Simulation summary

compound  space group  case  functional  remark  result
monoclinic Sr11YTi8O28  Cm, no. 8  -  r2SCAN+rVV10  -  ΔH_f -3.47 eV atom⁻¹
trigonal CaAl2Se4  P-3m1, no. 164  -  r2SCAN+rVV10  -  volume per atom 25.6 Å³ per atom
tetragonal UNi4As2  P4_2/mnm, no. 136  spin polarisation off  r2SCAN  -  volume per atom 13.8 Å³ per atom
LiAg2GaAl2O6  R-3m  Be on Al's site  the study of a defect (r2SCAN, against HSE06's band edges, with one trapped carrier's self-interaction removed)  -  ΔH_f of the defect at E_F = E_VBM + E_g/2 in its most favorable growth limit 1.38 eV
monoclinic PdAlF7  P2_1/c, no. 14  -  r2SCAN+rVV10  -  bulk modulus B_0 39 GPa
rhombohedral AgTaWO6  R3, no. 146  -  HSE06  -  ΔH_f -2.08 eV atom⁻¹
orthorhombic Ca5Ag2Sn4  Pbam, no. 55  -  r2SCAN  -  magnetization M 0.00 Bohr magnetons per atom
Ba5Sr2O5(O2)2  I4/mmm  -  r2SCAN  -  volume per atom 18.8 Å³ per atom
tetragonal ordered Rb0.5K0.5Si  I4_1/acd, no. 142  -  r2SCAN  -  volume per atom 32.0 Å³ per atom
triclinic Ca3Zr5O13  P-1, no. 2  -  HSE06  -  calculated minimum vertical gap between the valence and conduction bands 5.74 eV
rhombohedral LaCo4Si3P9  R3, no. 146  -  r2SCAN+rVV10  -  volume per atom 14.1 Å³ per atom
Cu3TaTe4  P-43m  -  r2SCAN  -  volume per atom 26.5 Å³ per atom
rhombohedral ordered Mg0.5Cd0.5S  R32, no. 155  -  HSE06  -  magnetization M 0.00 Bohr magnetons per atom
tetragonal LiCuP2N4  I-4, no. 82  (112) face  r2SCAN  may be polar  specific surface energy 2.13 J/m2
tetragonal Zr2Ge  I4/mcm, no. 140  (112) face  the study of adsorption in BEEF-vdW (on RPBE's structures)  -  Bayesian error estimate σ for the adsorption energy of hydrogen (BEEF-vdW) 0.08 eV
hexagonal FeGa  P6/mmm, no. 191  -  r2SCAN  -  ΔH_f -0.12 eV atom⁻¹